Calculated properties

According to RPBE//r2SCAN+rVV10, the removal of one surface atom as AlCl3(g) on initially unpassivated aluminum (110) surface with chlorine adsorbed to an areal density of 17.8 atoms/nm² (0.90 nm^2 surface supercell) (remark: not checked against measurements; a rebuilt layer, which a real surface needn't reach; an upper bound) has a removal energy at the easiest site found, with any ligands taken from the surface of -0.95 eV.
According to ωB97M-V/SMD//B3LYP-D4 with no outer waters, the aqueous conversion of [Ni(NH3)(OH)(H2O)4]⁺ (octahedral, triplet) to [Ni(NH3)(OH)(H2O)3]⁺ (square pyramidal, triplet) (any H2O consumed or released counted as liquid water) (remark: not checked against measurements) has a standard Gibbs free energy change at 25 °C of 9.3 kJ/mol.
At the transition-state theory on r2SCAN+rVV10 level, the reaction O-H* + Ru(EtCp)(dmpd) → O-Ru(EtCp)* + Hdmpd (Ru(EtCp)(dmpd) = (2,4-dimethylpentadienyl)(ethylcyclopentadienyl)ruthenium) at a full inhibitor layer of (dimethylamino)trimethylsilane (bound by SiMe3(NMe2) + H* → SiC3H9* + C2H7N; 2.8 per nm²), less one molecule per cell, on a-SiO$_2$ slab with 4.1 surface OH per nm² (supercell area 1.45 nm², p$_{gas}$ = 10 Pa) (remark: not checked against measurements; from a constrained structure, not a true saddle; one patch of a glass that a learned potential made; the slab has a lower form; the top may be a constrained point on the way into the layer; with estimated vibrations) shows an Arrhenius activation energy for reaction from the adsorbed state (250 °C) of 1.72 eV, a log10(A / s⁻¹) for the reaction from the adsorbed state at 250 °C of 13.4, a log10 of the rate constant from the adsorbed state in s⁻¹ at 250 °C of -3.2, a base-10 logarithm of the reverse rate coefficient in s⁻¹ at 250 °C of 3.4 and a log10 of the reactive uptake coefficient at 250 °C of -15.7.
According to r²SCAN, an O atom (bonded to 1 In and 2 Ga; 3.02 Å from the defect) at interstitial H (charge +1; as a hydroxyl; nearest metals Ga at 2.4 Å, Zn at 2.5 Å, In at 2.7 Å, Ga at 2.8 Å and In at 3.1 Å) in amorphous InGaZnO$_4$ (remark: such values missed their lab check; a learned potential made the glass) has a ¹⁷O NMR quadrupolar coupling parameter C_Q of 5.35 MHz and an electric field gradient asymmetry parameter of 0.59.
According to ωB97M-V//r2SCAN+rVV10, CoCp(CO)2 adsorbed on β-Si3N4(0001) with 6.0 NH2 and 6.0 NH per nm² (coverage 0.67 per nm², intact) (remark: not checked against measurements) has an E$_{ads}$ (negative for stable adsorption) of -0.57 eV.
According to rev-vdW-DF2, SiBr$_2$Cl$_2$ on Si-terminated tetragonal MoSi$_2$(112) (remark: this method missed its lab check on binding energies) has a ΔG of adsorption at 200 °C and a pressure of 10 Pa, harmonic adsorbate model of 0.81 eV, a ΔG of adsorption at 300 °C and a pressure of 10 Pa, harmonic adsorbate model of 1.07 eV and a ΔG of adsorption at 400 °C and a pressure of 10 Pa, harmonic adsorbate model of 1.32 eV.
According to r²SCAN, $\mathrm{Si_{Al}}$ in RuAl (Pm$\bar{3}$m) (rich conditions defined by equilibrium with the elemental solids or by vacancy formation energies falling to zero, other intermetallic or compound phases disregarded) (remark: not checked against measurements) has a Si impurity formation energy in the Ru-rich limit, referenced to bulk Si of -1.82 eV and a Si impurity formation energy in the Al-rich limit, referenced to bulk Si of -0.40 eV.
At the HSE06 + Boltzmann transport with a constant mean free path level, Sc$_5$Si$_3$ (P6$_3$/mcm) (geometry optimized at the r²SCAN level) (remark: the same calculation in r2SCAN missed its lab check) shows an apparent Hall density at T = 295 K based on the magnitude of the average R$_H$ of 0.951 ×10²² cm⁻³ and a Hall mobility per nm of mean free path at 295 K of 1.98 cm²/Vs.
At the r²SCAN level, a Ga atom (bonded to 4 O; 3.06 Å from the defect) at an O vacancy holding one H (charge -1; as H on metal; the missing O was bonded to 1 In and 2 Zn; nearest metals Zn at 1.9 Å, Zn at 1.9 Å, In at 2.5 Å, Zn at 3.0 Å and Ga at 3.1 Å) in a-In–Ga–Zn–O with cation ratio In:Ga:Zn = 1:1:4 (remark: such values missed their lab check; a learned potential made the glass; metals trap two of the electrons, and in HSE06 such forms are almost never as stable as charge +1; includes a lasting rearrangement of the glass) shows a ⁷¹Ga quadrupole coupling constant (C_Q) of 21.9 MHz and an electric field gradient asymmetry parameter of 0.37.
At the HSE06 on r2SCAN+rVV10 geometries level, an unsupported 6-cation-layer (001) slab cleaved from ferroelectric o-HfO$_2$ (Pca21) (c as polar axis, positive polar surface functionalized with OH⁻ and negative one with H⁺, areal density 1 per 26 Å² each) (remark: not checked against measurements; sensitive to the arrangement of H) shows a vacuum level offset ΔE$_{vac}$ (positive polar face minus negative polar face) of 0.17 eV.
At the r2SCAN-D4//ωB97X-D3(BJ) level, the O⁻ + SF$_4$⁺ ion-pair channel of gas-phase SOF$_4$ under electron impact (remark: not checked against measurements) shows a thermochemical reaction threshold ΔE(0 K) of 13.75 eV.
At the r2SCAN+rVV10//rev-vdW-DF2 level, the reaction Al(CH2CHCH2)I* → Al(CH2CHCH2)* + I* on Al/Ir-terminated IrAl(110) (remark: the same calculation in rev-vdW-DF2 missed its lab check; DFT didn't follow the whole path) shows a reaction barrier measured from the adsorbed reactant of 0.67 eV.
According to rev-vdW-DF2, the H-elimination step cyclo[C(CH$_2$CH$_3$)(O)CHCHCHCHCH]* → cyclo[C(CH$_2$CH$_3$)(O)CCHCHCHCH]* + H* on an Mo(321) slab (remark: this method missed its lab check) has a reaction barrier measured from the adsorbed reactant of 0.88 eV.
At the r2SCAN+rVV10 level, AsH$_3$ on unpassivated, bare Co(0001) (molecular adsorbate, areal density 1.19 nm⁻²) (remark: at best metastable, as a reacted form is lower in r2SCAN+rVV10) shows a deformation energy of the substrate of 0.04 eV, an E(adsorbate in adsorbed geometry) − E(relaxed free adsorbate) of 0.05 eV, an interaction energy between the deformed adsorbate and the deformed surface of -1.16 eV, a ΔE$_c$,nl on adsorption (nonlocal dispersion term) of -0.25 eV, a change in zero-point energy upon adsorption of 0.06 eV and a maximum harmonic frequency of the adsorbate of 2181 cm^-1.
At the DD-RSH-CAM level, $\mathrm{Ge_{Nb}}$ in zeta-Nb$_2$O$_5$ shows a nearest-neighbour Ge–O distance, charge state +1 of 1.76 angstrom, a Ge displacement from the ideal lattice site, charge state +1 of 0.24 angstrom, a nearest-neighbour Ge–O distance, charge state 0 of 1.86 angstrom, a Ge displacement from the ideal lattice site, charge state 0 of 0.25 angstrom, a nearest-neighbour Ge–O distance, charge state -1 of 1.81 angstrom and a Ge displacement from the ideal lattice site, charge state -1 of 0.15 angstrom.
At the r2SCAN+rVV10 level, monoclinic P21/c ZrO$_2$ with 12.5% cation-site Fe doping and 3.12% of O sites vacant for charge compensation (cell and ions relaxed to zero stress, single Zr$_{28}$Fe$_4$O$_{62}$ SQS cell) shows a one third of the trace of the static dielectric tensor at fixed strain of 20.9, a lowest principal static dielectric constant at constant strain of 17.5, an intermediate principal clamped static permittivity ε^S of 21.8 and a largest principal low-frequency dielectric constant, clamped (fixed strain) of 23.5.
According to r²SCAN, Cu (Fm$\bar{3}$m) (biaxial tension, ε$_{xx}$ = ε$_{yy}$, σ$_{zz}$ = 0, z ⊥ (111)) (remark: past the first instability in r2SCAN) has an elastic strain energy per atom under a biaxial strain of 12% of 185.5 meV atom⁻¹, an elastic strain energy per atom under a biaxial strain of 14% of 231.2 meV atom⁻¹, an elastic strain energy per atom under a biaxial strain of 16% of 276.6 meV atom⁻¹ and an elastic strain energy per atom under a biaxial strain of 18% of 320.4 meV atom⁻¹.
At the rev-vdW-DF2//r2SCAN+rVV10 level, POCl3 adsorbed on hydroxylated α-Al2O3(0001), with 15.3 bridging OH per nm² (coverage 0.73 per nm², intact) (remark: not checked against measurements) shows an E$_{ads}$ (negative for stable adsorption) of -0.49 eV.
At the B3LYP-D4/C-PCM with 12 explicit outer waters level, [Ir(OH)$_4$(H$_2$O)$_2$](aq) (octahedral structure, 2S + 1 = 2) shows an average Ir–OH bond length of 1.983 angstrom, a mean Ir–O(water) bond distance of 2.095 angstrom, an average number of H-bonds donated to outer-shell waters of 7 and a mean number of hydrogen bonds donated to the solute by outer-shell water molecules of 6.7.
At the scalar-relativistic r2SCAN level, an isolated pair of neutral Fe and Hg atoms (lowest electronic state found, relative to the separate atoms) (remark: not checked against measurements) shows an interatomic potential energy U(r) at r = 2.4 Å of -0.080 eV and an interatomic potential energy U(r) at r = 2.6 Å of -0.238 eV.
At the ωB97M-V//r2SCAN+rVV10 level, the etch step (*Ge)(*Si)(*SiH)SiF + HF(g) + H2O(g) → (*Ge)(*Si)SiF2 + *SiH2 + H2O(g) (HF breaking the Si-Si dimer bond, with H2O as the proton's relay; Ge in place of one of the site's Si neighbours) on H-terminated Si(100)-(2×1), one H per dimer atom (1.18 nm^2 surface supercell) (remark: not checked against measurements) shows a combined adsorption energy of the two reactant molecules before reaction (negative = exothermic) of -0.76 eV, an overall reaction energy, separated reactants to separated products of -1.64 eV, a ΔE from separated reactants to adsorbed products, prior to desorption of -1.87 eV and a product desorption energy of 0.23 eV.
At the RPBE level, C diffusion along the Σ5(210)[001] symmetric tilt GB in bcc Nb (remark: the same calculation in r2SCAN missed its lab check) shows an Arrhenius activation energy for diffusion along [001], including any point-defect formation term of 1.38 eV, an Arrhenius activation energy for diffusion along [1$\bar{2}$0], including any point-defect formation term of 1.93 eV, an activation energy difference relative to bulk diffusion, along the easiest direction of 0.04 eV and a ΔQ + E$_{seg}$ for the direction of lowest activation energy, with ΔQ = Q$_{gb}$ − Q$_{bulk}$ of -0.70 eV.
At the LAK level, Rh$_2$MoO$_6$ (P4$_2$/mnm) (geometry optimized at the r²SCAN level) (remark: it has a gap, or nearly one, in some functional, so may be no metal) shows a ρ₀λ product along a (constant mean free path approximation) of 132 ×10⁻¹⁶ Ω m², a product of bulk resistivity and electron mean free path for current along c, with constant mean free path of 100 ×10⁻¹⁶ Ω m² and a resistivity-mean free path product ρλ in the constant-λ approximation (from the orientationally averaged conductivity) of 119 ×10⁻¹⁶ Ω m².
According to rev-vdW-DF2, AlH$_2$(acac)/Ru(0001) (acac: acetylacetonate) has a d$_{min}$(Al–Ru), adsorbate Al to surface Ru of 2.46 angstrom, a d$_{min}$(O–Ru), adsorbate O to surface Ru of 2.31 angstrom, a d$_{min}$(H–Ru), adsorbate H to surface Ru of 1.69 angstrom, a longest carbon-carbon bond length in the adsorbate of 1.50 angstrom, a largest Al-O bond length inside the adsorbate of 1.86 angstrom and a C–O bond distance in the adsorbate of 1.30 angstrom.